Calculations on Cu2NbVO6 (R3, No. 146) (uniaxial [0001] strain of -1.5%) with rev-vdW-DF2 yield a calculated band gap of 0.75 eV.

With PBEsol, we obtain for Hf4CdC3 (P63/mmc) a calculated band gap of 0.00 eV.